Task: estimate the SevenNet-l3i5 (machine-learned potential) result for a neutral indium antisite on the gallium site (In<sub>Ga</sub>) (site 1 of 3) in InGa<sub>5</sub>P<sub>6</sub> (P2) (24-atom supercell, referenced to the pure elements).
Answer: defect formation energy 0.5 eV

Q: What does HSE06 give for a neutral C vacancy (site 4 of 8) in TiSi7C8 (Cm) (32-atom cell, from the pure elements) (remark: doubtful: it includes the strain energy of another functional's geometry)?
A: The defect formation energy is 4.5 eV.

Task: estimate the r²SCAN+rVV10 result for a neutral oxygen vacancy (V<sub>O</sub>) in TlCoB<sub>2</sub>O<sub>6</sub> (R-3) (30-atom supercell, referenced to the pure elements) (remark: doubtful: it includes the strain energy of another functional's geometry).
Answer: defect formation energy 4.3 eV

Q: What does HSE06 give for a neutral yttrium vacancy (V<sub>Y</sub>) (site 3 of 3) in Y<sub>8</sub>S<sub>7</sub> (I4/mmm) (30-atom host supercell, S-rich regime) (remark: doubtful: it includes the strain energy of another functional's geometry)?
A: The defect formation energy is -2.5 eV.